Calculated properties

With DFT-HSE06, we obtain for La$_{2}$PdNi$_{3}$Ga$_{4}$ (P$\bar{4}$m2, #115) an average DOS within approximately ±0.4 eV of the Fermi level of 0.589 states/eV per atom.
Calculations on TcSi (P2$_{1}$3, #198) with OFR2 yield an average DOS within approximately ±0.4 eV of the Fermi level of 0.692 states/eV per atom.
Calculations on a neutral Cu vacancy (site 3 of 3) in Ni2Cu5Al (Pbam) (32-atom cell) with DFT-PBEsol yield an average DOS within approximately ±0.4 eV of the Fermi level of 0.353 states/eV per atom.
Calculations on Ti substituting for Hf in MgHfBi (I4/mmm) (1 in 10) with DFT-HSE06 yield an average DOS within approximately ±0.4 eV of the Fermi level of 0.366 states/eV per atom.
With DFT (LDA), we obtain for As$_\text{Al}$ (next to 9 Al and 3 Mn) in Mn$_{5}$Al$_{8}$ (R3m, #160) (substitution level 1/16) an average DOS within approximately ±0.4 eV of the Fermi level of 0.726 states/eV per atom.
Calculations on IrAl$_{3}$ (P6$_{3}$/mmc, #194) with rSCAN yield an average DOS within approximately ±0.4 eV of the Fermi level of 0.195 states/eV per atom.
With rMS-RPBEl, we obtain for a neutral Ag-on-Y antisite (next to 5 Ag and 3 Ga) in Y4Ag3Ga (R-3m) (32-atom cell) an average DOS within approximately ±0.4 eV of the Fermi level of 0.708 states/eV per atom.
With LDA (VWN), we obtain for theta-Al2Cu (I4/mcm) an average DOS within approximately ±0.4 eV of the Fermi level of 0.339 states/eV per atom.
With DFT-PBEsol, we obtain for Zn$_{3}$CuSn$_{3}$SiP$_{8}$ (C2, #5) an average DOS within approximately ±0.4 eV of the Fermi level of 0.226 states/eV per atom and a mixing enthalpy with respect to C2 Zn$_{4}$Sn$_{3}$SiP$_{8}$ and C2 Cu$_{4}$Sn$_{3}$SiP$_{8}$ of 4.819 meV/atom.
With HISS, we obtain for manganese aluminum (P4/mmm, #123) an average DOS within approximately ±0.4 eV of the Fermi level of 0.361 states/eV per atom, a spin polarization around the Fermi energy of -50.63 % and a max. atomic spin moment m$_{s}$ of 3.698 μ_B. Measurements on MnAl (τ, P4/mmm) find an ordered moment of 1.94 μB (for Mn).
Calculations on B$_\text{i}$ (q = 0) in Ca$_{3}$AuIn$_{3}$Ge$_{2}$ (P31m, #157) (27-atom supercell) with DFT-r2SCAN yield an average DOS within approximately ±0.4 eV of the Fermi level of 0.290 states/eV per atom.
Calculations on Se$_\text{Ir}$ in iridium oxide (Pa$\bar{3}$, #205) (doped with 25% selenium) with r²SCAN+rVV10 yield an average DOS within approximately ±0.4 eV of the Fermi level of 0.515 states/eV per atom.